DFT results

AgNiO2 (C2/c), (001) surface, 9.9 Å thick film by HSE12 -> largest on-site spin moment 1.020 μB
BiBrMnSe2, thin film exposing the (001) face, around 13 angstroms thick, outermost bismuth swapped out for indium by hybrid DFT (HSE06) -> work function 5.4 eV
Cu2HgSnTe4 (I-42m), B substitutional on Cu, sublattice concentration 1/8 by DFT (PBEsol) -> substitution energy E_sub 2.6 eV
La6NbO12 (R-3) by r2SCAN+D3(BJ)-ATM -> heat of formation -3.5 eV atom⁻¹
CSi3Sn (R3m), (11-20) surface, 5.5 Å thick film by optPBE-vdW (remark: doubtful: it includes the strain energy of another functional's geometry) -> surface energy 0.9 J/m2
La2O6VZn (R-3), Al substitutional on Zn, sublattice concentration 1/4 by DFT (PBEsol) -> DOS within ~0.4 eV of EF 0.361 states/eV per atom, spin polarization near the Fermi level 98.58 %, total spin magnetic moment of the cell 5 μB, largest on-site spin moment 0.989 μB
Ni7Pd5Sc2Ti2 (I-42m) by vdW-DF3-opt1 (remark: doubtful: it includes the strain energy of another functional's geometry) -> energy relative to the composition-weighted average of ScTiPd6 and ScTiNi6 in their P4/mmm forms 45.61 meV/atom
Mo3Ir (Pm-3n), Ta substituting for Mo, 16.7% Ta by DFT (r2SCAN) -> DOS within ~0.4 eV of EF 0.996 states/eV per atom
C2InPTi4 (P-6m2), (11-20) surface, 4.7 Å thick film by r2SCAN+SOC -> DOS within ~0.2 eV of EF 0.611 states/eV per atom
CoTeY3 (P21/m) by DFT (r2SCAN) -> DOS within ~0.2 eV of EF 0.634 states/eV per atom
CoH3Sc (Cmcm), neutral Sc vacancy, 40-atom supercell by DFT (PBEsol) (remark: doubtful: the average over energy may be far from the value at the Fermi level itself, and can even change the other way) -> DOS within ~0.4 eV of EF 0.263 states/eV per atom
F6ReZn (R-3), O substitutional on F, dopant: O, 4.17% by DFT (PBEsol) -> theoretical largest energy gap near the Fermi level 0.605 eV, theoretical E_gap (HOMO-LUMO) 0.605 eV
Ni2RuSi4W2 (P3m1), (11-20) surface, 3.9 Å thick film by DFT (r2SCAN) -> avg. NN distance rNN 2.314 Å, film thickness (nucleus to nucleus) 2.247 Å, smallest interatomic separation 2.208 Å
Al2Ir2Mn3Ti (P-4m2), vanadium substitutional on Ti, sublattice concentration 1/4 by DFT (PBEsol) (remark: doubtful) -> lattice parameter a 4.160 Å, unit cell dimension c 5.886 Å, mean distance between the dopant and its 8 nearest neighbours 2.540 Å, volume change per atom -0.752 %
Au6BaGe (R-3m) by MACE-MPA-0 (machine-learned potential) -> volume 24 Å3/atom
PdCu3 (P63/mmc) by hybrid DFT (HSE06) -> DOS within ~0.4 eV of EF 0.237 states/eV per atom
Ca2CuP2Pd (P-6m2), Mg substitutional on Ca, sublattice concentration 1/18 by DFT (r2SCAN) -> lattice parameter a 4.017 Å, unit cell dimension c 8.162 Å, mean distance between the dopant and its 12 nearest neighbours 3.045 Å, volume change per atom -1.004 %
Mo2N3 (Cm), neutral Mo vacancy (site 1 of 3), supercell size: 30 atoms, chemical potential limit: N-rich by MACE-MPA-0 (machine-learned potential) -> energy of formation 2.4 eV
TaNbN2 (P3m1), Ti substituting for Nb (site 4 of 4), 8.33% Ti by DFT (r2SCAN) -> DOS within ~0.4 eV of EF 0.209 states/eV per atom
PtTa4 (I4/m), (100) surface, 10.6 Å thick film by r2SCAN+D3(BJ)+SOC -> work function 3.9 eV
Mg4Se3SnTe2 (Cm) by vdW-DF2 (remark: doubtful) -> hole effective mass (harmonic mean over directions) 1.042 m_e
AgAl3 (P4/nmm), (110) surface, 6.1 Å thick film by DFT (r2SCAN) -> avg. NN distance rNN 2.815 Å, film thickness (nucleus to nucleus) 4.088 Å, smallest interatomic separation 2.793 Å
CaCrO3, thin film exposing the (001) face, around 8 angstroms thick, outermost oxygen swapped out for sulfur by DFT (PBEsol) -> work function 4.9 eV
Fe3Sn (P63/mmc), (10-10) surface, 13.9 Å thick film by DFT (PBEsol) -> avg. NN distance rNN 2.466 Å, film thickness (nucleus to nucleus) 12.57 Å, smallest interatomic separation 2.343 Å